DFT results

With PBEsol on rescaled r²SCAN geometries, we obtain for hexagonal tantalum disilicide [P6222, No. 180] (remark: not checked against measurements) a ballistic conductance per cross-sectional area of the bulk crystal for [11-20] transport at room temperature of 0.374 ×10¹⁵ S/m².
With DFT-r2SCAN, we obtain for Ir [Fm-3m] (remark: not checked against measurements) a ballistic conductance per cross-sectional area of the bulk crystal for [1-21] transport at room temperature of 1.99 ×10¹⁵ S/m².
Calculations on cubic nickel disilicide [Fm-3m, No. 225] with PBEsol on rescaled r²SCAN geometries (remark: not checked against measurements) yield a ballistic conductance per cross-sectional area of the bulk crystal for [100] transport at room temperature of 0.552 ×10¹⁵ S/m².
With PBEsol on rescaled r²SCAN geometries, we obtain for tetragonal titanium trialuminide [I4/mmm, No. 139] (Al3Ti-type structure) (remark: not checked against measurements) a ballistic conductance per cross-sectional area of the bulk crystal for [100] transport at room temperature of 0.550 ×10¹⁵ S/m².
With PBEsol on rescaled r²SCAN geometries, we obtain for tetragonal tantalum monophosphide [I41md, No. 109] (remark: not checked against measurements) a ballistic conductance per cross-sectional area of the bulk crystal for [11-1] transport at room temperature of 0.0313 ×10¹⁵ S/m².
Calculations on Nb [Im-3m] with PBEsol on rescaled r²SCAN geometries (remark: not checked against measurements) yield a ballistic conductance per cross-sectional area of the bulk crystal for [011] transport at room temperature of 1.91 ×10¹⁵ S/m².
Calculations on orthorhombic rhodium monosilicide [Pnma, No. 62] with PBEsol + non-self-consistent spin-orbit coupling on rescaled r²SCAN geometries (remark: not checked against measurements) yield a ballistic conductance per cross-sectional area of the bulk crystal for [010] transport at room temperature of 0.375 ×10¹⁵ S/m².
Calculations on Pd2Si [P-62m] with RPBE on rescaled r²SCAN geometries (remark: not checked against measurements) yield a ballistic conductance per cross-sectional area of the bulk crystal for [1-100] transport at room temperature of 0.355 ×10¹⁵ S/m².